CuGa3P2Se2 (space group P-4m2), (001) surface / r²SCAN (remark: may be polar) / surface energy per unit area: 1.2 J/m²
holmium iron germanide (Ho3Fe4Ge4) (space group Immm), (013) surface / r²SCAN / surface energy per unit area: 1.5 J/m²
iron nickel boride (Fe2NiB) (space group Pnma), (011) surface / r²SCAN / surface energy per unit area: 2.4 J/m²
intermetallic ThSc2Co9 (space group R-3m), (01-15) surface / r²SCAN (remark: perhaps lowered by a distortion) / surface energy per unit area: 2.0 J/m²
intermetallic SrNi2Al9 (space group P6/mmm), (21-31) surface, without spin polarization / r²SCAN / surface energy per unit area: 1.1 J/m²
barium strontium zinc phosphide (BaSrZnP2) (space group Cmc21), (021) surface / r²SCAN+rVV10 / surface energy per unit area: 0.8 J/m²
intermetallic Ta3Ni7 (space group P-1), (10-2) surface, without spin polarization / r²SCAN+rVV10 / surface energy per unit area: 3.2 J/m²
erbium rhodium silicide (ErRh2Si2) (space group I4/mmm), (001) surface / r²SCAN / surface energy per unit area: 1.7 J/m²
O5Sc2Si (space group P-1), (101) surface / r²SCAN / surface energy per unit area: 1.2 J/m²
C2KN5O2 (space group P21/c), (10-2) surface / r²SCAN / surface energy per unit area: 0.1 J/m²
Sc2S3 (space group Fddd), (001) surface / r²SCAN / surface energy per unit area: 0.6 J/m²
Ca3Ag2Sn3 (space group Cmcm), (021) surface / r²SCAN / surface energy per unit area: 0.8 J/m²
Cu2GeS3 (space group Imm2), (100) surface / r²SCAN / surface energy per unit area: 0.4 J/m²
cobalt arsenide (CoAs2) (space group P21/c), (010) surface, without spin polarization / r²SCAN / surface energy per unit area: 1.4 J/m²
GeSc4Te3 (space group Cmmm), (201) surface / r²SCAN+rVV10 / surface energy per unit area: 0.7 J/m²
yttrium copper silicide (YCu2Si2) (space group P4/nmm), (112) surface / r²SCAN / surface energy per unit area: 1.3 J/m²
Sc2(CN2)3 (space group R-3c), (11-20) surface / r²SCAN+rVV10 / surface energy per unit area: 0.8 J/m²
magnesium zinc tin oxide (MgZnSnO4) (space group P4122), (211) surface / r²SCAN (remark: may be polar) / surface energy per unit area: 1.7 J/m²
GeMg3N4Sr (space group Cm), (10-1) surface / r²SCAN (remark: may be polar) / surface energy per unit area: 1.3 J/m²
HfAsTe (space group Immm), (011) surface / r²SCAN+rVV10 / surface energy per unit area: 0.6 J/m²
La12Ni6Zn (space group Im-3), (111) surface, no spin / r²SCAN / surface energy per unit area: 0.8 J/m²
niobium chromium silicide (NbCrSi) (space group P-62m), (10-11) surface, without spin polarization / GGA-PBEsol / surface energy per unit area: 3.1 J/m²
intermetallic Sr4Pd5Zn3 (space group Pm), (201) surface / r²SCAN / surface energy per unit area: 0.8 J/m²
calcium palladium antimonide (CaPd6Sb4) (space group P-6m2), (20-21) surface / r²SCAN / surface energy per unit area: 0.7 J/m²